First-principles data

InN in P6₃mc, Y substituting for In at the I2 intrinsic stacking fault on (0001), defect charge of 0 / r²SCAN / Q_Bader(Y), site nearest the fault plane: 2.01 e / nearest-neighbour distance of Y at the site closest to the fault plane: 2.236 Å / Bader charge on Y in the bulk-like region far from the fault: 2.02 e / distance between Y and its closest neighboring atom, far from the fault: 2.236 Å / relaxation volume far from the fault: 4.9 Å3